Calculated properties

Crystal; Symmetry; Theory; Magnetization M [Bohr magnetons per atom]
FrPb2FeO6; Pm; r²SCAN+U; 0.00